Computed values

We ran r²SCAN molecular dynamics on the recoil ejection of NH from the surface of structurally reorganized variant of NH₂- and NH-bearing amorphous Si₃N₄ (one run with NH recoiling as a unit at an initial 10.53 eV along the outward normal, bound to the surface by 2 N–Si bonds, its N starting 2.12 Å below the uppermost atom, 1.16 nm² supercell at 0 K) (remark: a learned potential made the glass) and found that its out-of-plane translational kinetic energy of the NH group at time 57.8 fs is 1.05 eV, its out-of-plane translational kinetic energy of the NH group at time 72.8 fs is 0.91 eV and its out-of-plane translational kinetic energy of the NH group at time 87.8 fs is 0.83 eV.